Within mBEEF, Nb5 Te2 in I4/mmm, No. 139 is found to have a near-Fermi-level density of states (DOS, window half-width ≈ 0.2 eV) of 0.832 states/eV per atom.
Hf2AlC in P63/mmc (on the lattice of Ta2AlC) was studied in optB86b-vdW, where its near-Fermi-level density of states (DOS, window half-width ≈ 0.2 eV) equals 0.375 states/eV per atom.
Ba2 Cl6 Cu1 in I4/mmm, No. 139 was studied in DFT-LDA, where its near-Fermi-level density of states (DOS, window half-width ≈ 0.2 eV) equals 0.313 states/eV per atom.
Within HSE06 hybrid DFT, Mg1 Se1 Te2 Zn2 in Immm, No. 71 is found to have a near-Fermi-level density of states (DOS, window half-width ≈ 0.2 eV) of 0.125 states/eV per atom.